Calculated properties

| Compound | Symmetry | System | Method | Result |
|---|---|---|---|---|
| rhombohedral K<sub>2</sub>Na<sub>2</sub>HgAs<sub>2</sub> | R-3m | - | HSE06 | lattice constant a 5.370 Å; lattice constant c 28.57 Å; density 3.314 g/cm³; mean distance to the nearest neighbour 2.915 Å; shortest distance between two atoms 2.480 Å |
| BiInSb2Te6 | - | sheet | HSE06 | computed widest gap near the Fermi level 0.641 eV; computed gap between filled and empty levels 0.641 eV |
| alpha-quartz SiO2 | P3221 | Li substituting for Si, 16.7% Li | r²SCAN | lattice constant a 4.906 Å |
| MoMn2Al | P4/mmm | (110) surface, 6.2 Å film | PET-OMat-S (machine-learned potential) | surface energy 2.26 J/m² |